Within r²SCAN+rVV10, K2SrCeTe4 (P2/m) is found to have a theoretical minimum direct band gap of 0.60 eV and a theoretical Eg (with SOC) of 0.39 eV. KNa2RhF6 (P21/c) was studied in HSE, where its theoretical minimum direct band gap equals 4.75 eV and its theoretical Eg (with SOC) equals 4.62 eV. Within HSE, C12H12Cl2CuN8O8 (C2/m) is found to have a theoretical minimum direct band gap of 2.91 eV. Within HSE, Li2ZnGeBr6 (P1) is found to have a theoretical minimum direct band gap of 4.19 eV and a theoretical Eg (with SOC) of 3.92 eV. Within HSE, Al5O3N3 (Pmm2) is found to have a theoretical minimum direct band gap of 5.18 eV and a theoretical Eg (with SOC) of 5.04 eV. Within HSE, DySCl (P21/c) (remark: 4f levels left out) is found to have a theoretical minimum direct band gap of 3.86 eV. KMgHBr2 (P4/mmm) was studied in HSE, where its theoretical minimum direct band gap equals 4.10 eV and its theoretical Eg (with SOC) equals 3.86 eV. CsHg2UI6 (R-3) was studied in HSE, where its theoretical minimum direct band gap equals 1.69 eV.